## amorphous-phase Ga<sub>2</sub>O<sub>3</sub>, reaction Ga-O + NH3 → Ga-NH2 + H-O of one molecule with one Ga-O bond, mean value for 3 representative bonds
r2SCAN+rVV10 results
remark: this method missed its lab check on reaction energies; a learned potential made the glass; the search is unsure in glasses with a metal; at some sites the attacked bond doesn't fully break; at some sites it includes a lasting rearrangement of the glass
reaction energy relative to the gas-phase molecule and the pristine glass (negative = exothermic): 0.97 eV

## amorphous SiO<sub>2</sub> with 4.1 × 10¹⁴ OH groups/cm², reaction O-H* + O-B(NMe2)2* → (O)2B(NMe2)* + HNMe2 (later ligand exchange; following O-H* + B(NMe2)3 → O-B(NMe2)2* + HNMe2; the grafted B is bonded to one O of the surface), A<sub>cell</sub> = 1.45 nm²
HSE06-D3(BJ)//r2SCAN+rVV10 with a ωB97M-V cluster correction results
remark: not checked against measurements; one patch of a glass that a learned potential made
energy of reaction including desorption of the gaseous product: 0.23 eV
reaction energy to the adsorbed products, before desorption: -0.33 eV
ΔE for desorption of the volatile product: 0.56 eV

## SiH<sub>4</sub>* → SiH<sub>3</sub>* + H* on Ni/Si-terminated NiSi(111) with 1.9 Me-amd per nm², 1.54 nm² cell, Me-amd: N,N'-dimethylacetamidinate
optB88-vdW//rev-vdW-DF2 results
remark: not checked against measurements; an adsorbed state may be short-lived; the layer rearranges into a higher form than its reference, and a lower one may exist; the search may have missed a lower arrangement of the layer
reaction energy for separately adsorbed reactants and products: -0.89 eV

## clean TiN(100), etch step *NH2 + *NH → *N + NH3(g) (NH3 forming from NH2 and a neighbouring NH; once the site has reacted with 3 HBr), 1.16 nm² slab cell
RPBE//r2SCAN+rVV10 results
remark: not checked against measurements; the initial surface may have a lower form; the reference surface relaxed to a lower form
ΔE<sub>rxn</sub> including desorption of the products: -0.57 eV

## CH<sub>2</sub>C* → CH<sub>2</sub>* + C* on the Si-terminated (210) facet of HfSi in the b < c < a axis setting
RPBE//rev-vdW-DF2 results
remark: not checked against measurements; the surface itself rearranges
reaction energy for separately adsorbed reactants and products: 0.85 eV

## hydroxylated anatase TiO2(001), with 4.7 terminal OH per nm², reaction O-Ti(NMe2)3* → O-Ti(NMe2)(NMeCH2)* + HNMe2 (hydrogen transfer between ligands; following O-H* + Ti(NMe2)4 → O-Ti(NMe2)3* + HNMe2; the grafted Ti is bonded to one O of the surface), 1.28 nm² cell
HSE06-D3(BJ)//r2SCAN+rVV10 results
remark: not checked against measurements; the starting surface has a lower form
overall reaction energy, products separated: 2.34 eV
reaction energy to the adsorbed products, before desorption: 0.92 eV
energy cost of desorbing the gaseous product from the surface: 1.43 eV

## dissociation of adsorbed Si<sub>2</sub>H<sub>6</sub> into adsorbed SiH<sub>3</sub>SiH<sub>2</sub> and H on the Cl-covered, Si-terminated NiSi<sub>2</sub>(111) surface (9.5 Cl nm⁻²), slab cell with a surface area of 1.15 nm²
rev-vdW-DF2 results
remark: not checked against measurements; the surface itself rearranges; the layer rearranges into a higher form than its reference, and a lower one may exist
reaction energy for separately adsorbed reactants and products: 0.59 eV

## Cl-transfer step Al(CH<sub>3</sub>CH(CH<sub>2</sub>)CH<sub>3</sub>)2* + CuCl* → Al(CH<sub>3</sub>CH(CH<sub>2</sub>)CH<sub>3</sub>)2Cl* + Cu* on Al/Cu-terminated η2-CuAl(001) (b < c < a axis setting)
RPBE//rev-vdW-DF2 results
remark: this method puts whole depositions too far uphill
reaction energy for separately adsorbed reactants and products: 0.12 eV

## Rh(CH<sub>2</sub>CHCH<sub>2</sub>)(ads) → Rh(CH<sub>2</sub>CHCH)(ads) + H(ads) on the Rh(100) surface
rev-vdW-DF2 results
remark: this method puts whole depositions too far uphill
reaction energy for separately adsorbed reactants and products: -0.11 eV

## surface step Si<sub>3</sub>H<sub>8</sub>* → SiH<sub>3</sub>SiH<sub>2</sub>* + SiH<sub>3</sub>* on Si-terminated tetragonal WSi<sub>2</sub>(112) with a preadsorbed CH<sub>3</sub> coverage of 4.8 nm⁻², slab cell with a surface area of 1.24 nm²
optB88-vdW//rev-vdW-DF2 results
remark: not checked against measurements; the layer rearranges into a higher form than its reference, and a lower one may exist
reaction energy for separately adsorbed reactants and products: 0.64 eV

## elementary step AlCl2F* + * → AlClF* + Cl* on NiAl(100) with Al termination
r2SCAN+rVV10//rev-vdW-DF2 results
remark: this method puts whole depositions too far uphill
reaction energy for separately adsorbed reactants and products: -0.03 eV

## amorphous Al3O3N, reaction Al-O + HBr → Al-Br + H-O of one molecule with one Al-O bond, at one 1.76 Å bond picked as typical, with the attacked Al bonded to 2 O and 2 N, and the leaving O to 3 Al at angles of 93° and 137° to the bond
r2SCAN on r2SCAN+rVV10 geometries results
remark: the same calculation in r2SCAN+rVV10 missed its lab check on reaction energies; a learned potential made the glass; other bonds change too; the search is unsure in glasses with a metal; the attacked bond doesn't fully break
reaction energy relative to the gas-phase molecule and the pristine glass (negative = exothermic): 3.40 eV

## amorphous-phase Y<sub>2</sub>Si<sub>2</sub>O<sub>7</sub>, reaction Si-O + HF → Si-F + H-O of one molecule with one Si-O bond, one scissile bond (1.64 Å, chosen for a low TS), attacked Si center bound to 4 O, leaving-group O to 1 Si and 2 Y at 106° and 147° to the scissile bond
rev-vdW-DF2 on r2SCAN+rVV10 geometries results
remark: the same calculation in r2SCAN+rVV10 missed its lab check on reaction energies; a learned potential made the glass; other bonds change too; the search is unsure in glasses with a metal; the molecule splits at another bond first
reaction energy relative to the gas-phase molecule and the pristine glass (negative = exothermic): -0.36 eV

## hydroxylated rutile SnO<sub>2</sub>(110) with 4.7 on-top OH and 4.7 bridging OH per square nanometre, reaction O-H* + O-GaEt2* → (O)2GaEt* + C2H6 (later ligand exchange; following O-H* + GaEt3 → O-GaEt2* + C2H6; the grafted Ga is bonded to one O and one OH of the surface), in-plane supercell area 1.29 nm²
RPBE//r2SCAN+rVV10 results
remark: not checked against measurements; other bonds change too; sensitive to the slab's thickness
overall reaction energy, products separated: -0.19 eV
reaction energy to the adsorbed products, before desorption: 0.28 eV
energy cost of desorbing the gaseous product from the surface: -0.47 eV

## the reaction Ti(CH3)Cl3* → TiCl3* + CH3* on Al-terminated Al3Ti(110)
r2SCAN+rVV10//rev-vdW-DF2 results
remark: this method puts whole depositions too far uphill; may include the slab's own magnetism
reaction energy for separately adsorbed reactants and products: 0.35 eV

## amorphous-phase Si<sub>4</sub>O<sub>5</sub>N<sub>2</sub>, reaction Si-N + H2 → Si-H + H-N of one molecule with one Si-N bond, mean value for 3 representative bonds
PBE0-D3(BJ) on r2SCAN+rVV10 geometries results
remark: the same calculation in r2SCAN+rVV10 missed its lab check on reaction energies; a learned potential made the glass; at some sites the attacked bond doesn't fully break
reaction energy relative to the gas-phase molecule and the pristine glass (negative = exothermic): 1.31 eV

## amorphous-phase HfAl<sub>2</sub>O<sub>5</sub>, reaction Hf-O + HCl → Hf-Cl + H-O of one molecule with one Hf-O bond, one typical site with d(Hf–O) = 2.11 Å, CN(attacked Hf) = 7 O, CN(leaving O) = 2 Al + 1 Hf, angles at O = 100° and 101° to this bond
r2SCAN+rVV10 results
remark: this method missed its lab check on reaction energies; a learned potential made the glass; other bonds change too; the search is unsure in glasses with a metal; the molecule falls apart with no barrier; the attacked bond doesn't fully break
reaction energy relative to the gas-phase molecule and the pristine glass (negative = exothermic): 1.79 eV

## AlN(10-10) with coadsorbed OH (one on each surface Al) and H (one on each surface N), etch step *Al + *NH2 + HBr(g) → *Al-Br + NH3(g) (HBr turning NH2 into NH3; once the site has reacted with 1 HBr), A<sub>cell</sub> = 0.93 nm²
r2SCAN+rVV10 results
remark: not checked against measurements; other bonds change too; the surface is metastable, as it has a lower form
energy of the separated products relative to the separated reactants for the best site found: 0.27 eV

## diamond(100)-(2×1):H, one H on each dimer atom, etch step (*C)2(*CH)CH → the surface without it + CH2(g) (CH2 leaving, with its neighbour's H), 1.01 nm² slab cell
RPBE//r2SCAN+rVV10 results
remark: not checked against measurements
reaction energy to the separated products, at the best site found: 9.76 eV

## Zn(C<sub>2</sub>H<sub>5</sub>)F* → ZnF* + C<sub>2</sub>H<sub>5</sub>* on Pt(111)
RPBE//rev-vdW-DF2 results
remark: this method puts whole depositions too far uphill
reaction energy for separately adsorbed reactants and products: -1.15 eV

## reaction of adsorbed AlI with adsorbed H to form adsorbed Al and adsorbed HI on Al-terminated Ni<sub>2</sub>Al<sub>3</sub>(10-11)
optB88-vdW//rev-vdW-DF2 results
remark: this method puts whole depositions too far uphill
reaction energy for separately adsorbed reactants and products: 1.83 eV

## Ir(111) at a terrace loading of 8.8 O/nm², etch step *IrO2 + *O → IrO3(g) (the Ir is an adatom, and takes O from the terrace), 1.02 nm² slab cell
RPBE//r2SCAN+rVV10 results
remark: not checked against measurements; its electronic state is in doubt
reaction energy to the adsorbed products, before desorption: -0.37 eV
reaction energy with the product kept adsorbed in its lowest-energy geometry found: -0.69 eV

## otherwise H-passivated Ge(110) surface, reaction CH3* + H* → CH4(g) (recombinative desorption) at two top atoms that face each other across a trough (Ge-CH3 and Ge-H), in-plane supercell area 1.36 nm²
r2SCAN+rVV10 results
remark: not checked against measurements; a state with two lone dangling bonds may have a lower, spin-polarized form
overall reaction energy, products separated: 1.25 eV
reaction energy to the adsorbed products, before desorption: 1.15 eV
energy cost of desorbing the gaseous product from the surface: 0.10 eV

## dissociation of adsorbed SiCl<sub>3</sub>I into SiCl<sub>2</sub>I* and Cl* on Si-terminated Mo<sub>5</sub>Si<sub>3</sub>(110)
optB88-vdW//rev-vdW-DF2 results
remark: not checked against measurements
reaction energy for separately adsorbed reactants and products: -1.50 eV

## the reaction SiCH3* → CH3* + Si* on Si/Ti-terminated C54-TiSi2(131) (axes a < b < c)
RPBE//rev-vdW-DF2 results
remark: not checked against measurements
reaction energy for separately adsorbed reactants and products: 0.26 eV

## reaction ZrF4* + Si* → ZrF3* + SiF* on Si-terminated ZrSi2(021) (axes c < a < b)
rev-vdW-DF2 results
remark: this method puts whole depositions too far uphill
reaction energy for separately adsorbed reactants and products: -0.22 eV

## reaction Al(acac)Cl2* → AlCl2* + acac* on Al/Cu-terminated θ-CuAl2(101), acac: acetylacetonate
rev-vdW-DF2 results
remark: this method puts whole depositions too far uphill
reaction energy for separately adsorbed reactants and products: 0.37 eV

## I elimination from adsorbed SiH<sub>2</sub>I<sub>2</sub> to adsorbed SiH<sub>2</sub>I on Si-terminated RhSi(011) (MnP-type, lattice axes b < a < c) carrying 8.8 Cl/nm², slab cell with a surface area of 1.58 nm²
rev-vdW-DF2 results
remark: not checked against measurements
reaction energy for separately adsorbed reactants and products: -0.95 eV

## Si<sub>3</sub>H<sub>8</sub>* + I* → SiH<sub>3</sub>SiH<sub>2</sub>SiH<sub>2</sub>* + HI* at the Si-terminated (110) facet of Mo<sub>3</sub>Si with 5.9 I per nm² already preadsorbed, slab cell with a surface area of 1.35 nm²
optB88-vdW//rev-vdW-DF2 results
remark: not checked against measurements; it may split as it lands
reaction energy for separately adsorbed reactants and products: 0.46 eV

## the reaction CH3NC(CH3)(O)NCH2* → CH3NC(CH3)O* + CH2N* on Co(0001)
rev-vdW-DF2 results
remark: not checked against measurements
reaction energy for separately adsorbed reactants and products: -1.34 eV

## Al–H bond cleavage AlH* → Al* + H* on the Al/Ru-terminated (110) face of RuAl
r2SCAN+rVV10//rev-vdW-DF2 results
remark: this method puts whole depositions too far uphill; the slab's lower magnetic state isn't used
reaction energy for separately adsorbed reactants and products: -0.27 eV

## reaction Ru(CO)2* → Ru(CO)* + CO* on Ru/Si-terminated CsCl-type RuSi(110) precovered with 8.2 SiCl per nm², slab cell with a surface area of 0.97 nm²
RPBE//rev-vdW-DF2 results
remark: this method puts whole depositions too far uphill; the surface itself rearranges; the layer rearranges into a higher form than its reference, and a lower one may exist; the layer rearranges into a lower form than its reference; the layer has a lower arrangement that the search missed; the search may have missed a lower arrangement of the layer; the layer is metastable
reaction energy for separately adsorbed reactants and products: -2.69 eV